Computed values

AgSn$_{5}$ (Cmmm) | r2SCAN | colour CIELAB (L*): 93 | colour CIELAB (a*): 0.00 | colour CIELAB (b*): -1 | colour CIELAB (C*): 1
Rb3SrCd2Br9 (P-3m1) | r2SCAN+rVV10 | field gradient Vzz (Sr): -1.54 ×10²¹ V/m² | field gradient's asymmetry (Sr): 0.00 | quadrupole coupling size (Sr): 11.3 MHz | highest NQR line (Sr): 1.89 MHz | field gradient Vzz (Cd): 0.28 ×10²¹ V/m² | field gradient's asymmetry (Cd): 0.00
B$_{6}$Lu$_{2}$Ni$_{3}$ (Cmmm) | r2SCAN | field gradient Vzz (Lu): -7.18 ×10²¹ V/m² | field gradient's asymmetry (Lu): 1 | quadrupole coupling size (Lu): 606 MHz | highest NQR line (Lu): 116 MHz
CuPS3 (C2/m) | r2SCAN + spin-orbit coupling | valence spin splitting: 0.00 meV | valence spin splitting coefficient α: 0.00 eV Å | conduction spin splitting: 0.00 meV | conduction spin splitting coefficient α: 0.00 eV Å
Al$_{2}$Cu$_{5}$Zn$_{2}$ (C2/m) | r2SCAN | volume: 12 Å³ per atom
BrCsF$_{2}$Ge (P2$_{1}$/m) | r2SCAN+rVV10 shifted to the HSE06 gap | onset of direct absorption at 1 per μm: 4.63 eV | calculated onset above band gap: 0.03 eV | onset of direct absorption at 10 per μm: 4.66 eV | direct absorption at 589 nm: 0.00 per μm | efficiency of an ideal solar cell 0.5 μm thick by direct absorption: 0.0 %
Hf$_{3}$NZr (Pm$\bar{3}$m) | r2SCAN | bulk modulus: 149 GPa
Cu$_{3}$Pt$_{4}$Rh$_{2}$ (C2/m) | r2SCAN | mean Bader charge (Rh): 0.02 e | mean Bader charge (Pt): -0.27 e | mean Bader charge (Cu): 0.35 e
Hf2Be17 (R-3m) | r2SCAN | absorption of a small sphere in water (400 to 700 nm): 14 μm²/μm³ | absorption of a small sphere in water (700 to 1350 nm): 5.9 μm²/μm³
VIr7 (Fm-3m) | r2SCAN | formation energy: -0.3 eV per atom
C$_{14}$H$_{14}$N$_{2}$O (P$\bar{1}$) | r2SCAN+rVV10 | elastic constant (C24): -2.1 GPa | elastic constant (C25): -0.3 GPa | elastic constant (C26): -9.2 GPa | elastic constant (C34): 1.2 GPa | elastic constant (C35): -0.8 GPa | elastic constant (C36): -1.4 GPa
Ag$_{5}$Sb$_{4}$ (I4/mmm) | r2SCAN | field gradient Vzz (Sb): 9.76 ×10²¹ V/m² | field gradient's asymmetry (Sb): 0.08 | quadrupole coupling size (Sb): 128 MHz | highest NQR line (Sb): 38.4 MHz